Simulation summary

Q: What does rev-vdW-DF2 give for ordered Sn0.5Ge0.5S0.5Te0.5 in R3m?
A: The length of lattice vector a is 4.157 angstrom, the c-axis length is 21.11 angstrom, the mass per unit volume is 5.536 g/cm^3 and the mean distance to the closest neighbouring atom is 2.806 angstrom.

Q: What does vdW-DF-cx give for fluorite-type PtGa2 in Fm-3m (-0.8% biaxial strain in the (001) plane)?
A: The theoretical E_g is 0.00 eV.
Experimentally, unstrained PtGa2 (CaF2 type, Fm-3m) has a band gap of 0 eV (a metal, no gap).

Q: What does PBE give for Pb2ZrSnO6 in Amm2 (ε_biax = -1% in the (001) plane)?
A: The direction-averaged hole mass m_h (harmonic mean) is 0.631 mₑ.

Task: estimate the PBE result for IrCo3Si4 in R3 (+2% uniaxial strain along [0001], other dimensions held) (remark: without LO-TO splitting).
Answer: highest optical phonon frequency at Γ 401 1/cm

Q: What does PBEsol+D3(BJ) give for Mg5ZnO6 in Cmmm (at 12 GPa)?
A: The direction-averaged hole mass m_h (harmonic mean) is 0.785 mₑ.

Q: What does PBEsol give for PtTe in P63mc?
A: The mass per unit volume is 10.37 g/cm^3, the mean distance to the closest neighbouring atom is 2.574 angstrom, the length of lattice vector a is 4.003 angstrom, the c-axis length is 7.443 angstrom and the shortest interatomic distance involving Pt is 2.574 angstrom.

Q: What does r2SCAN give for Sn3Ge2Si in Cm ([100] axis strained uniaxially by -2.4%)?
A: The length of lattice vector a is 13.89 angstrom, the b lattice parameter is 4.302 angstrom, the c-axis length is 6.110 angstrom, the mass per unit volume is 5.289 g/cm^3, the mean distance to the closest neighbouring atom is 2.523 angstrom and the distance from silicon to the closest atom in its first coordination shell is 2.380 angstrom.

Q: What does GFN1-xTB (tight binding) give for Sn2GeSi5 in Cm (+1.6% uniaxial strain along [001])?
A: The volume is 24.4 Å^3/atom.

Task: estimate the PET-MAD-S 1.6 (machine-learned potential) result for ordered GaP0.2As0.6Sb0.2 in Cm.
Answer: formation enthalpy -0.40 eV per atom

Q: What does PBE give for SrPbHf2O6 in Fm-3m (remark: doubtful: it includes the strain energy of another functional's geometry)?
A: The formation enthalpy is -2.86 eV per atom.

Task: estimate the r2SCAN result for CSi3 in C2/m.
Answer: volume 14.8 Å^3/atom

Q: What does PBEsol give for LuGaAl2O6 in Cm?
A: The average nearest-neighbor distance at the 6-coordinate Lu site is 2.184 angstrom.